Simulation summary

When BaCd2Cl6 in P-31m (species: Cl2) is calculated with DFT (r2SCAN), the decomposition energy per Cl$_2$ released is 4.13 eV per molecule and the weight fraction released as Cl$_2$ in the first step is 24.7 %.